[AM05] La2PtSe (R-3m): electronic DOS in a window of about ±0.2 eV centered on the Fermi energy = 0.634 states/eV per atom, average vF = 2.774 10⁵ m/s
[PBEsol+SOC] Ba3CaN2O (No. 123): electronic DOS in a window of about ±0.2 eV centered on the Fermi energy = 0.743 states/eV per atom
[DFT-PBEsol] intermetallic Ca2Rh2Zn (No. 71): electronic DOS in a window of about ±0.2 eV centered on the Fermi energy = 0.608 states/eV per atom, Voigt–Reuss–Hill shear modulus = 31.07 GPa, modulus of elasticity (Hill average) = 82.86 GPa, ν (Hill average) = 0.334, polycrystalline longitudinal sound velocity = 4.573 km/s, polycrystalline shear wave velocity = 2.285 km/s
[hybrid DFT (HSE06)] InAl3N3As (P3m1): electronic DOS in a window of about ±0.2 eV centered on the Fermi energy = 0.076 states/eV per atom
[hybrid DFT (HSE06)] GeSiC (No. 156), pressurized to 6 GPa: electronic DOS in a window of about ±0.2 eV centered on the Fermi energy = 0.149 states/eV per atom
[BLYP] intermetallic BaLa2Ga3 (No. 123): electronic DOS in a window of about ±0.2 eV centered on the Fermi energy = 0.841 states/eV per atom
[r2SCAN+SOC] AlRuAs (P4/nmm), on the lattice of MgRuAs: electronic DOS in a window of about ±0.2 eV centered on the Fermi energy = 0.233 states/eV per atom
[PBEsol+SOC] A15 V3Au, (001)-plane biaxial strain: +2.4%, cell clamped out of plane (remark: doubtful: the average over energy may be far from the value at the Fermi level itself, and can even change the other way): electronic DOS in a window of about ±0.2 eV centered on the Fermi energy = 1.855 states/eV per atom